Computed values

PBEsol+DMFT predicts that MnTiO<sub>4</sub> (Cccm, #66) has a largest lasting moment of a d shell in the paramagnet of 2.905 μB and a largest instantaneous moment of a d shell of 3.118 μB.

PBEsol+DMFT gives WV<sub>2</sub>ZrN<sub>2</sub> (Pmma, #51) a largest lasting moment of a d shell in the paramagnet of 0.242 μB, a largest instantaneous moment of a d shell of 1.841 μB and a mass enhancement of the quasiparticles of 1.227.

PBEsol+DMFT gives a (0 0 1)-oriented CrHfP surface (Pnma, #62) (film thickness 3.7 Å) a largest lasting moment of a d shell in the paramagnet of 0.785 μB, a largest instantaneous moment of a d shell of 2.219 μB and a mass enhancement of the quasiparticles of 1.593.

PBEsol+DMFT gives AlB2-type chromium diboride (P6/mmm, #191) a largest lasting moment of a d shell in the paramagnet of 1.057 μB and a largest instantaneous moment of a d shell of 2.148 μB.